[Cu(C9H6NO)(H2O)4]⁺ in aqueous solution, octahedral, doublet, ligand bound by 1 phenolic O and 1 ring N; ligand, in any protonation state: 8-hydroxyquinolinate by ωB97M-V/SMD//B3LYP-D4 with no outer waters → intrinsic atomic orbital partial charge on copper 1.40 e, intrinsic atomic orbital charge on the 8-hydroxyquinolinate ligand -0.65 e, average intrinsic atomic orbital (IAO) charge per coordinated water molecule 0.06 e, IAO partial charge of the most positively charged hydrogen atom 0.437 e, Cu spin population 0.74